Calculated properties

compound & system & functional & remark & result \\
\hline
amorphous Si3N4 with 4.3 NH2 and 4.3 NH per nm² & tetrakis(ethylmethylamido)hafnium adsorbed on a full inhibitor layer of acetylacetone (enol) (bound by Hacac + NH2* → C5H7O2* + NH3; 3.4 per nm²), 1.16 nm² cell & r2SCAN+rVV10 & one patch of a glass that a learned potential made; the slab has a lower form & shortest distance from the molecule's Hf to an inhibitor's O 2.42 Å; height of the precursor's Hf above the undisturbed layer's top heavy atom 2.4 Å; net Bader charge of the adsorbed molecule 0.00 e \\
bare molybdenum(110) & tetrakis(dimethylamido)hafnium adsorbed on a full inhibitor layer of acetic acid (bound by AcOH → C2H3O* + O* + ½ H2; 3.9 per nm²), less one molecule per cell,, 1.54 nm² cell & r2SCAN+rVV10 & - & shortest distance from the molecule's Hf to an inhibitor's O 2.25 Å; shortest distance from the molecule's N to the surface's Mo 2.25 Å; height of the precursor's Hf above the undisturbed layer's top heavy atom 0.2 Å; net Bader charge of the adsorbed molecule 0.21 e \\
bare ruthenium(0001) & tetrakis(dimethylamido)hafnium adsorbed on a full inhibitor layer of methanesulfonic acid (bound by MeSO3H → CH3SO3* + ½ H2; 5.7 per nm²), less one molecule per cell,, 1.57 nm² cell & r2SCAN+rVV10 & the inhibitors move aside, over an unknown barrier & shortest distance from the molecule's Hf to an inhibitor's O 2.31 Å; height of the precursor's Hf above the undisturbed layer's top heavy atom 2.0 Å; net Bader charge of the adsorbed molecule 0.02 e \\
bare copper(111) & tetrakis(dimethylamido)hafnium adsorbed on a full inhibitor layer of acetylacetone (enol) (bound by Hacac → C5H7O2* + ½ H2; 2.7 per nm²), 1.48 nm² cell & r2SCAN+rVV10 & includes a rearrangement of the surface; the inhibitors move aside, over an unknown barrier & shortest distance from the molecule's Hf to an inhibitor's O 2.18 Å; height of the precursor's Hf above the undisturbed layer's top heavy atom 1.8 Å; net Bader charge of the adsorbed molecule 0.48 e \\
amorphous MoO3 with 4.1 OH per nm² (a model of molybdenum's native oxide) & HfCl4 adsorbed on a full inhibitor layer of acetylacetone (enol) (bound by Hacac + OH* → C5H7O2* + H2O; 4.1 per nm²), less one molecule per cell,, 1.46 nm² cell & r2SCAN+rVV10 & a better pose may have been missed; one patch of a glass that a learned potential made; the inhibitor has turned some surface atoms into loose molecules, and may etch; the reference layer relaxed to a lower form & shortest distance from the molecule's Hf to an inhibitor's O 2.27 Å; height of the precursor's Hf above the undisturbed layer's top heavy atom -0.3 Å; net Bader charge of the adsorbed molecule -0.10 e \\
bare W(110) & tetrakis(dimethylamido)hafnium adsorbed on a full inhibitor layer of benzaldehyde (bound by benzaldehyde → C7H5O* + ½ H2; 2.0 per nm²), 1.48 nm² cell & r2SCAN+rVV10 & - & shortest distance from the molecule's Hf to an inhibitor's O 2.56 Å; height of the precursor's Hf above the undisturbed layer's top heavy atom 2.2 Å; net Bader charge of the adsorbed molecule 0.12 e \\